Computed values

Crystal	Symmetry	Case	Functional	Calculated direct band gap [eV]	experimental value
Sb2S3	R-3m	-1.5% biaxial strain in the (0001) plane, other dimensions held	rVV10	0.245	unstrained Sb2S3 (Pnma): smallest direct gap = 1.72 eV (single crystal, direct, optical absorption)
CsSrF3	Pm-3m	-	PBE	6.434	-
Bi2OSI2	P-4m2	-	HSE03	2.094	-
GeSi7	Pmm2	-	PBE	0.703	-